Calculated properties

Crystal & Space group & System & Method & Result \\
\hline
trigonal Hg₂MgTe₃ & #164 & - & HSE06 & calculated band gap 0.00 eV \\
tetragonal Ge₇Si & #115 & +2% uniaxial strain along [100], other dimensions held & r²SCAN & energy relative to the unstrained cell 3.912 meV/atom; uniaxial stress, positive in tension 3.174 GPa \\